With r2SCAN+rVV10, we obtain for perovskite BaZrO<sub>3</sub> with 2 substitutional Bi_Ba and 1 V_Ba in 8 formula units (zero-stress geometry in P4mm, lowest-energy atomic arrangement found, axes chosen so that a<sub>pc</sub> ≤ b<sub>pc</sub> ≤ c<sub>pc</sub>) (remark: not checked against measurements) a lattice constant a of 4.174 Å, a lattice constant b of 4.174 Å, a lattice constant c of 4.189 Å, a volume per formula unit of 73.00 Å³ and a mean bond angle at the anions that join octahedra of 166.6 degrees.
With r2SCAN meta-GGA, we obtain for interstitial H near the interface of orthorhombic HfO2(100) on amorphous SiO2 (1.9 Å into the amorphous SiO2 from interface 1, bonded to 1 O at charge +1, bonded to 1 Si at charge -1) (remark: one site in one model; a metastable level in HSE06; the H stays a proton, with its electrons on the stack's own atoms; its depth differs with its charge; the same calculation in HSE06 missed its lab check) a transition level above valence band of orthorhombic HfO2 (0/-1) of 1.63 eV.
Calculations on the recoil ejection of Hf from the surface of reconstructed clean m-HfO<sub>2</sub>(001) surface, subsequently with O exchanged for 2 Br (0.9 per nm²) (kick along the outward normal to the Hf atom, which has 5 Hf-O and 1 Hf-Br bonds to the surface and lies 1.92 Å below the highest atom, 1.06 nm² cell at 0 K, one trajectory after a recoil of 14.96 eV, the departing fragment being the kicked atoms with any ligands that hung on them, less any that have broken away) with r2SCAN molecular dynamics (remark: may be off, as the trajectory didn't conserve energy well) yield a rise of the departing fragment (at 14.42 fs) of 0.57 Å, a rise of the departing fragment (at 26.81 fs) of 1.01 Å, a rise of the departing fragment (at 43.08 fs) of 1.55 Å, a rise of the departing fragment (at 60.53 fs) of 2.08 Å, a rise of the departing fragment (at 78.53 fs) of 2.57 Å and a rise of the departing fragment (at 101.16 fs) of 3.03 Å.
Calculations on the reaction 2 Ni(iPr-dad)2(g) + 3/2 SiHCl3(g) → Ni2Si(s) + 2 iPr-dad(g) + 1/2 SiCl4(g) + 2 CH3CHCH2(g) + 2 CH2CCH2(g) + 4 HCN(g) + 7/2 H2(g) + 5/2 HCl(g) (iPr-dad: 1,4-diisopropyl-1,4-diazabutadiene) with ωB97M(2) with measured sublimation enthalpies and rev-vdW-DF2's formation energy of the solid (remark: the same calculation in ωB97M-V missed its lab check) yield a reaction enthalpy at 298 K of 10.91 eV.
With RPBE//rev-vdW-DF2, we obtain for the surface reaction CH<sub>3</sub>CH<sub>2</sub>I* → CH<sub>2</sub>CH<sub>2</sub>I* + H* on the (110) face of molybdenum with 1.1 preadsorbed C6H5CH3 per nm² (1.75 nm² of surface per periodic cell) (remark: the path may rise further; any barrier to entering the layer is left out; only an estimate, as no saddle converged; further bonds break past the saddle; the top lies below the separated reactants or products) an energy of the transition state relative to the gas-phase reactant of -0.05 eV.
With rev-vdW-DF2, we obtain for the band of the antisymmetric deformation of CH3 bonded to Si (2 modes per cell) at the reacting site after the step SiH3CH3(g) → SiH2CH3* + H* (at the two atoms of one dimer (bare Ge and bare Ge)) on bare Ge(001)-2×1 (cell covering 2.6 square nanometres) (remark: not checked against measurements; the product may have lower forms) an infrared intensity (per cell, field normal to the surface) of 4.0 km/mol.
With HSE06 hybrid DFT, we obtain for O interstitial in low-density amorphous InGaZnO<sub>4</sub> (5.53 g/cm³) (at a site where it rests at charge 0 as a peroxide ion, with O bonded to Ga at 1.86 Å, and O bonded to Zn at 2.12 Å, Zn at 2.14 Å, In at 2.22 Å, Fermi level at the conduction band minimum, against ½O2) (remark: a learned potential made the glass; not checked against measurements, and a related check on crystals missed; one site in one model; a lower form exists) a formation energy (charge -2) of -1.02 eV.
Calculations on the elementary step CH<sub>3</sub>CH<sub>2</sub>OH* ⟶ CH<sub>3</sub>CH<sub>2</sub>O* + H* on a Ru(0001) surface precovered with trimethylenemethane, C(CH2)3, at 2.9 nm⁻² (1.02 nm² cell, tmm: trimethylenemethane) with r2SCAN+rVV10//rev-vdW-DF2 (remark: the same calculation in rev-vdW-DF2 missed its lab check on clean surfaces' barriers) yield an activation barrier from the adsorbed reactant of 0.64 eV, a reverse activation barrier from the separately adsorbed products of 1.29 eV and an energy of the transition state relative to the gas-phase reactant of 0.27 eV.
Calculations on Ta randomly substituted for W in tungsten (Im-3m, No. 229) (c = 6.0/100 per lattice site) with r2SCAN on PBEsol geometries yield a rough share of the projected density of states at the Fermi level (on W) of 94 % and a rough share of the projected density of states at the Fermi level (on Ta) of 6 %.
Calculations on gaseous Zr(NMe2)3(SMe) (name: tris(dimethylamido)(methanethiolato)zirconium) with ωB97X-D3(BJ) yield a Hirshfeld charge on the Zr atom of 0.60 e, a least positive Hirshfeld charge on one dimethylamido ligand of -0.13 e, a most positive Hirshfeld charge on one dimethylamido ligand of -0.10 e and a Hirshfeld charge on the methanethiolato ligand of -0.24 e.
With rev-vdW-DF2, we obtain for the reaction ZrCp2Cl2* + AlI2* → ZrCp2Cl* + AlClI2* on Al-terminated D023-ZrAl3(110) (remark: this method missed its lab check; a lower minimum lies just before the saddle; the top lies below the separated reactants or products) an activation barrier from the separately adsorbed reactants of -0.11 eV.
With r2SCAN-D4//ωB97X-D3(BJ), we obtain for the gas-phase dissociative electron attachment e⁻ + MoCl(PMe3) → Mo(PMe3)⁻ (as loosely held pieces) + Cl (remark: not checked against measurements) a thermochemical threshold energy at 0 K of 4.94 eV.
With optB88-vdW//rev-vdW-DF2, we obtain for the reaction Ir(EtCp)(cod)* → Ir(cyclo[CH2CH2CHCHCH2CHCHCH])(EtCp)* + H* on Ir(100) (cod: 1,5-cyclooctadiene) (remark: the same calculation in rev-vdW-DF2 missed its lab check) an activation barrier from the adsorbed reactant of 0.57 eV and an energy of the transition state relative to the gas-phase reactant of -1.27 eV.
Calculations on BAs (F-43m) with Se on 1.56% of the As sites (5.7×10²⁰ cm⁻³) (periodic array of neutral dopants, at the undoped r2SCAN lattice, no spin-orbit coupling) with TASK on r2SCAN geometries (remark: the same calculation in HSE06 missed its lab check) yield a Fermi level above the valence band edge of 1.733 eV, an optical effective mass of the electrons of 0.325 m_e and a unscreened plasma energy of 1.56 eV.
With HSE06 hybrid DFT, we obtain for substitutional vanadium on the Si site adjacent to substitutional B on the C site in 4H-silicon carbide (lowest-energy structure taken separately for each charge) (remark: not checked against measurements) a transition level above the valence band top at a hydrostatic volume change of -1.5% (0/-1) of 2.118 eV, a transition level above the valence band top at a hydrostatic volume change of +1.5% (0/-1) of 2.016 eV, a transition level above the valence band top at -2% biaxial strain in the (001) plane (0/-1) of 2.116 eV, a transition level above the valence band top at +2% biaxial strain in the (001) plane (0/-1) of 1.851 eV, a transition level above the valence band top at -1% strain under uniaxial stress along [100] in the most favourable orientation (0/-1) of 2.014 eV and a transition level above the valence band top at +1% strain under uniaxial stress along [100] in the most favourable orientation (0/-1) of 2.001 eV.
Calculations on the gas-phase dissociative ionization e⁻ + Cr(CO)4(PMe3) → Cr(CO)3(PMe3) + CO⁺ + 2 e⁻ with PBE0-D3(BJ)//ωB97X-D3(BJ) (remark: not checked against measurements) yield a thermochemical threshold energy at 0 K of 15.86 eV.